First-principles data

Crystal & Space group & System & Theory & Remark & Result \\
\hline
single gas-phase pair of neutral Mg and Zr atoms & - & lowest potential curve found, separated-atom asymptote set to zero & scalar-relativistic CCSD(T) & not checked against measurements & V(r = 0.6 Å) 550.6 eV; V(r = 0.7 Å) 325.8 eV; V(r = 0.8 Å) 207.7 eV; V(r = 0.9 Å) 140.5 eV; V(r = 1 Å) 98.16 eV; V(r = 1.1 Å) 67.67 eV \\
oxygen on nitrogen's site in a stack of monoclinic HfO2(001) sandwiched between TiN(111) electrodes & - & depth in electrode 3.5 Å (from interface 1), coordination 6 Ti, sheet density 6.3×10¹³ cm⁻² & DFT (r2SCAN) & one site in one model & shortest bond length of the O atom, to Ti 2.18 angstrom; qB(O), the net Bader charge -1.45 e \\
[AuCl2(H2O)2]⁺(aq) = [AuCl2(OH)(H2O)](aq) + H⁺(aq) & - & - & PBE0-D3(BJ)/SMD//B3LYP-D4 with 12 explicit outer waters & the same calculation in ωB97M-V/SMD missed its lab check; the method's mean absolute error on like measurements is 2.2 log units & −log₁₀ Ka (T = 25 °C) -1.5 \\
Si(OMe)4 adsorbed on bare Cu(111) & - & molecular adsorption, coverage 1.14 nm⁻² & vdW-DF2 & the same calculation in r2SCAN+rVV10 missed its lab check & electronic adsorption energy ΔE_ads, exothermic negative -0.58 eV \\
bare Mo(110) & - & reaction OH* → O* + H* (ligand's decomposition on a metal; following H2O → OH* + H), 1.12 nm² cell & rev-vdW-DF2//r²SCAN+rVV10 & not checked against measurements & E_rxn -1.07 eV; ΔE_rxn, product at the best site found -1.12 eV \\
monoclinic (P21/c) HfO2 with Al on 3.12% of the cation sites, Gd on 3.12% of the cation sites and compensating vacancies on 1.56% of the O sites & - & stress-free, one quasi-random Hf30AlGdO63 cell & DFT (LDA) & - & orientationally averaged static dielectric constant, clamped cell 17.7; minimum principal static dielectric constant (clamped, constant strain) 14.9; intermediate principal value of the clamped static dielectric tensor 18.6; ε_max^S (static, largest principal value) 19.5 \\
elementary step acac* + HCOOH* -> Hacac* + HCOO* on the Ru(0001) surface & - & Hacac: acetylacetone (enol), acac: acetylacetonate & optB88-vdW//rev-vdW-DF2 & not checked against measurements & reaction energy relative to isolated adsorbed species, without coadsorbate interactions -0.51 eV \\
Rh & Fm-3m, No. 225 & H at a vacancy trap site, equilibrated vacancies, P_H2 = 1 bar, provided no compound phase forms & r²SCAN+rVV10 on rescaled r²SCAN geometries & not checked against measurements & log₁₀ solubility of H (H/host atomic ratio) at 100 °C -25.6; log₁₀ solubility of H (H/host atomic ratio) at 400 °C -15.3; log₁₀ solubility of H (H/host atomic ratio) at 800 °C -10.5 \\